Computed values

Calculations on Mg₂CdGeS₄ (Cm, #8) (+2% biaxial strain in the (001) plane) with rev-vdW-DF2 yield an energy relative to the unstrained structure of 6.444 meV per atom and an average of the two in-plane principal stresses (tension taken as positive) of 2.733 GPa.
With PET-OMat-S (machine-learned potential), we obtain for Nb₄P₅ (I4/m, #87) (+1% biaxial strain in the (001) plane) an energy relative to the unstrained structure of 2.715 meV per atom and an average of the two in-plane principal stresses (tension taken as positive) of 2.449 GPa.
Calculations on Zr₃TiC₂Sn₂ (P3m1, #156) (+3.6% uniaxial strain along [11-20]) with PET-OMAD-S (machine-learned potential) yield an energy relative to the unstrained structure of 11.69 meV per atom and a uniaxial stress σ (positive in tension) of 6.111 GPa.
With r2SCAN+D3(BJ)-ATM, we obtain for C₁₆H₂₄Cl₂N₂O₄ (P-1, #2) (+2% biaxial strain in the (001) plane, other dimensions held) an energy relative to the unstrained structure of 0.661 meV per atom and an average of the two in-plane principal stresses (tension taken as positive) of 0.564 GPa.
With GFN1-xTB (tight binding), we obtain for skippenite (Bi2Se2Te) (R-3m) (+3.6% uniaxial strain along [0001]) an energy relative to the unstrained structure of 2.729 meV per atom and a uniaxial stress σ (positive in tension) of 0.839 GPa.
With MACE-MPA-0 (machine-learned potential), we obtain for IrAlO₄ (I4₁md, #109) (+2% uniaxial strain along [110]) an energy relative to the unstrained structure of 1.320 meV per atom and a uniaxial stress σ (positive in tension) of 2.158 GPa.
With HSE06, we obtain for Ba₃Be₃As₂PH₃ (R3, #146) (+2.4% biaxial strain in the (10-10) plane) (remark: doubtful: two programs disagree under PBEsol) an energy relative to the unstrained structure of 7.702 meV per atom.
Calculations on wurtzite InAs (P63mc) (+1% uniaxial strain along [0001]) with LDA yield an energy relative to the unstrained structure of 0.871 meV per atom and a uniaxial stress σ (positive in tension) of 0.998 GPa.
Calculations on Ba₃Sc₂Cu₂O₅S₂ (I4/mmm, #139) (+1% biaxial strain in the (110) plane) with MACE-MPA-0 (machine-learned potential) yield an energy relative to the unstrained structure of 1.612 meV per atom and an average of the two in-plane principal stresses (tension taken as positive) of 1.507 GPa.
Calculations on Nb₂WSi₃C₆ (P3m1, #156) (+6.75% shear strain between [11-20] and [0001]) with PBEsol yield an energy relative to the unstrained structure of 6.662 meV per atom and a stress in shear of 2.128 GPa.
With GFN1-xTB (tight binding), we obtain for SnSi₄ (I-4m2, #119) (+1% biaxial strain in the (001) plane) an energy relative to the unstrained structure of 1.555 meV per atom and an average of the two in-plane principal stresses (tension taken as positive) of 1.048 GPa.
Calculations on NbCr₃Al₂C₂ (P3m1, #156) (-1% biaxial strain in the (0001) plane) with PET-MAD-S 1.6 (machine-learned potential) yield an energy relative to the unstrained structure of 2.254 meV per atom and an average of the two in-plane principal stresses (tension taken as positive) of -2.977 GPa.